DFT results

With r2SCAN, we obtain for a H_i⁰ center in ordered MgS0.25Te0.75 (No. 156) (32-site supercell) a calculated HOMO-LUMO energy gap ΔE_HL of 1.027 eV.